DFT results

* reaction RuF* → Ru* + F* on Ru/Si-terminated CsCl-type RuSi(110) precovered with 14.4 Ru per nm², A = 0.97 nm²: rev-vdW-DF2 (remark: the surface itself rearranges; the program warned about an electronic state) Ru–F distance in the transition state, breaking bond 2.60 Å, imaginary frequency of the transition state (magnitude, rigid slab) 127 cm^-1, q_ads(TS), net Bader charge -0.56 e, zero-point energy correction to the forward activation energy -0.02 eV